formula & space group & case & functional & result \\
\hline
CaHgSn & #186 & - & r2SCAN & relative increase in electrical resistivity with temperature at 300 K 0.35 % per K; electrical resistivity at 77 K 14 uOhm cm; lowest 8 nm nanowire resistivity among the three axes at 300 K 150 uOhm cm; electronic mean free path λ at T = 300 K weighted by contribution to the current 23 nm; τ_Drude (300 K) 29 fs; κ_el at 300 K from the Wiedemann–Franz relation 11 W/m-K \\
ScSbO4 & Cmmm & at 300 K & r2SCAN & lattice thermal conductivity κ_L of an individual 100 nm crystallite along the a axis 15 W/m-K; intragranular κ_lat along the b axis (grain size 100 nm) 11 W/m-K; single-grain lattice thermal conductivity κ_l (c axis, 100 nm grain) 31 W/m-K \\
PdZrF₆ & #148 & temperature: 300 K & r2SCAN & third- to second-order force ratio F_3/F_2 in percent at classical thermal displacements 22; 4ph percentage of the scattering rate of heat-carrying modes 23; percentage contribution of tunneling to thermal conductivity 10 \\
BeGeSb2 & I-42d & holes & HSE06 with spin–orbit coupling & absolute Seebeck coefficient S(T = 900 K) at doping level N = 1e+18 cm⁻³ 77 uV/K; absolute Seebeck coefficient S(T = 900 K) at doping level N = 1e+19 cm⁻³ 257 uV/K; absolute Seebeck coefficient S(T = 900 K) at doping level N = 1e+20 cm⁻³ 174 uV/K \\
potassium orthovanadate (K₃VO₄) & #121 & - & r2SCAN & highest polar LO phonon frequency 861 1/cm \\
Ca₃Ge₃Mo₂O₁₂ & #230 & - & r2SCAN+U & single-axis rms displacement u_rms (Ca, 298 K) 0.080 Å; single-axis rms displacement u_rms (Ge, 298 K) 0.062 Å; single-axis rms displacement u_rms (Mo, 298 K) 0.059 Å; single-axis rms displacement u_rms (O, 298 K) 0.079 Å \\
ScP5 & P21/m & at 300 K & r2SCAN & lattice thermal conductivity along the a axis 8.2 W/m-K; b-axis lattice thermal conductivity 11 W/m-K; κ_L along c 11 W/m-K \\
HfCuGe₂ & #129 & - & r2SCAN & single-axis rms displacement u_rms (Hf, 0 K) 0.030 Å; single-axis rms displacement u_rms (Cu, 0 K) 0.043 Å; single-axis rms displacement u_rms (Ge, 0 K) 0.039 Å \\